Calculated properties

According to transition-state theory on r2SCAN+rVV10, the reaction [C2H5O]* + Hf(NEtMe)4 → NEtMe* + [C2H5O]Hf(NEtMe)3 (Hf(NEtMe)4 = tetrakis(ethylmethylamido)hafnium) at a full inhibitor layer of ethanol (bound by EtOH → C2H5O* + ½ H2; 5.7 per nm²) on bare Ru(0001) surface (1.57 nm² periodic slab, gas held at 10 Pa) (remark: not checked against measurements; an unconfirmed saddle; with estimated vibrations) has a log10 of the frequency factor for reaction of the adsorbed molecule in s⁻¹ at 250 °C of 9.7 and a log10 of the rate constant from the adsorbed state in s⁻¹ at 250 °C of -9.6.
At the transition-state theory on r2SCAN+rVV10 level, the reaction [C5H7O2]* + Hf(OiPr)4 → OiPr* + [C5H7O2]Hf(OiPr)3 (Hf(OiPr)4 = tetraisopropoxohafnium) at a full inhibitor layer of acetylacetone (enol) (bound by Hacac + NH2* → C5H7O2* + NH3; 3.4 per nm²) on amorphous Si3N4 with 4.3×10¹⁴ cm⁻² NH2 and 4.3×10¹⁴ cm⁻² NH (1.16 nm² periodic slab, gas held at 10 Pa) (remark: not checked against measurements; crowded by its periodic images; from a constrained structure, not a true saddle; its edge-sharing tetrahedra may be unusually reactive; one patch of a glass that a learned potential made; the slab has a lower form; with estimated vibrations) shows a log10 of the frequency factor for reaction of the adsorbed molecule in s⁻¹ at 250 °C of 13.1 and a log10 of the rate constant from the adsorbed state in s⁻¹ at 250 °C of -41.0.
According to transition-state theory on r2SCAN+rVV10, the reaction AlMe2(OiPr) → AlC4H10O* + CH3* (AlMe2(OiPr) = isopropoxodimethylaluminium) at a full inhibitor layer of (dimethylamino)trimethylsilane (bound by SiMe3(NMe2) → SiC5H14N* + ½ H2; 2.0 per nm²) on bare W(110) surface (1.48 nm² periodic slab, gas held at 10 Pa) (remark: not checked against measurements; from a constrained structure, not a true saddle; the top may be a constrained point on the way into the layer; with estimated vibrations) has a log10 of the frequency factor for reaction of the adsorbed molecule in s⁻¹ at 250 °C of 12.1 and a log10 of the rate constant from the adsorbed state in s⁻¹ at 250 °C of 3.1.
At the transition-state theory on r2SCAN+rVV10 level, the reaction O-H* + Ru(tmm)(CO)3 → O-Ru(CO)3(tmm·H)* (Ru(tmm)(CO)3 = tricarbonyl(trimethylenemethane)ruthenium) at a full inhibitor layer of (dimethylamino)dimethyl(octyl)silane (bound by SiMe2(nOct)(NMe2) + H* → SiC10H23* + C2H7N; 0.7 per nm²) on methylated a-SiO2 (SiOCH model) with 2.8 Si-CH3 and 1.4 OH per nm² (1.45 nm² periodic slab, gas held at 10 Pa) (remark: not checked against measurements; one patch of a glass that a learned potential made; the slab may have a lower form; with estimated vibrations) shows a log10 of the frequency factor for reaction of the adsorbed molecule in s⁻¹ at 250 °C of 13.1 and a log10 of the rate constant from the adsorbed state in s⁻¹ at 250 °C of -11.9.
At the transition-state theory on r2SCAN+rVV10 level, the reaction Mo(CO)6 → Mo(CO)5* + CO at a full inhibitor layer of butanoic acid (bound by nPrCOOH + OH* → C4H7O2* + H2O; 4.5 per nm²) on OH-terminated amorphous Al2O3 (7.2 OH nm⁻²) (1.11 nm² periodic slab, gas held at 10 Pa) (remark: not checked against measurements; a surface atom is drawn up, over an unknown barrier; from a constrained structure, not a true saddle; one patch of a glass that a learned potential made; the slab has a lower form; with estimated vibrations) shows a log10 of the frequency factor for reaction of the adsorbed molecule in s⁻¹ at 250 °C of 12.3 and a log10 of the rate constant from the adsorbed state in s⁻¹ at 250 °C of -35.7.
At the transition-state theory on r2SCAN+rVV10 level, the reaction Ru(tmm)(CO)3 → Ru(tmm)(CO)2* + CO* (Ru(tmm)(CO)3 = tricarbonyl(trimethylenemethane)ruthenium) at a full inhibitor layer of hexanethiol (bound by HexSH → C6H13S* + ½ H2; 5.6 per nm²), less one molecule per cell, on bare TiN(100) (1.78 nm² cell, gas at 10 Pa) (remark: not checked against measurements; a higher saddle may lie on the way; from a constrained structure, not a true saddle; its electronic state is in doubt; with estimated vibrations) shows a log10 of the frequency factor for reaction of the adsorbed molecule in s⁻¹ at 250 °C of 11.3 and a log10 of the rate constant from the adsorbed state in s⁻¹ at 250 °C of -10.0.